* LaPd<sub>2</sub>Si<sub>3</sub> (No. 139): r2SCAN meta-GGA field gradient Vzz (La) 2.03 ×10²¹ V/m², field gradient's asymmetry (La) 0.00, quadrupole coupling size (La) 10.1 MHz, highest NQR line (La) 2.17 MHz
* Ca<sub>2</sub>Rh<sub>2</sub>ZnAl (No. 72): r2SCAN meta-GGA field gradient Vzz (Ca) 0.83 ×10²¹ V/m², field gradient's asymmetry (Ca) 0.20, quadrupole coupling size (Ca) 0.815 MHz, highest NQR line (Ca) 0.174 MHz, field gradient Vzz (Rh) 2.15 ×10²¹ V/m², field gradient's asymmetry (Rh) 0.76
* NaPmTe<sub>2</sub> (No. 166): r2SCAN+rVV10 field gradient Vzz (Na) -0.015 ×10²¹ V/m², field gradient's asymmetry (Na) 0.00, quadrupole coupling size (Na) 0.037 MHz, highest NQR line (Na) 0.019 MHz, field gradient Vzz (Te) -0.119 ×10²¹ V/m², field gradient's asymmetry (Te) 0.00
* Na3CeY2S6 (C2/m): r2SCAN meta-GGA field gradient Vzz (Y) 1.45 ×10²¹ V/m², field gradient's asymmetry (Y) 0.09